{"compound": "V4C2P", "space_group": "Cmcm", "method": "r²SCAN", "second-order elastic constant C44 [GPa]": 71.3, "second-order elastic constant C55 [GPa]": 167, "second-order elastic constant C66 [GPa]": 185}
{"compound": "CuScHfS4", "space_group": "Imma", "method": "r²SCAN", "second-order elastic constant C11 [GPa]": 152, "second-order elastic constant C12 [GPa]": 49.0, "second-order elastic constant C13 [GPa]": 64.0, "second-order elastic constant C22 [GPa]": 135, "second-order elastic constant C23 [GPa]": 67.5, "second-order elastic constant C33 [GPa]": 126}
{"compound": "C12H10F3N3O", "space_group": "P-1", "method": "r2SCAN+rVV10", "second-order elastic constant C11 [GPa]": 20.4, "second-order elastic constant C12 [GPa]": 8.7, "second-order elastic constant C13 [GPa]": 6.5, "second-order elastic constant C22 [GPa]": 17.5, "second-order elastic constant C23 [GPa]": 9.8, "second-order elastic constant C33 [GPa]": 22.5}
{"compound": "Ho3Tl5", "space_group": "Cmcm", "method": "r²SCAN", "second-order elastic constant C11 [GPa]": 95.6, "second-order elastic constant C12 [GPa]": 57.3, "second-order elastic constant C13 [GPa]": 43.5, "second-order elastic constant C22 [GPa]": 92.8, "second-order elastic constant C23 [GPa]": 38.4, "second-order elastic constant C33 [GPa]": 98.6}